Calculated properties

Neutral In on the Ga site (InGa) in rhombohedral GaInNSb [R3m] (28-site supercell) was studied in PBE+D3, where its electronic DOS in a window of about ±0.4 eV centered on the Fermi energy equals 0.241 states/eV per atom. Within r2SCAN, hexagonal close-packed titanium is found to have an electronic DOS in a window of about ±0.4 eV centered on the Fermi energy of 1.075 states/eV per atom.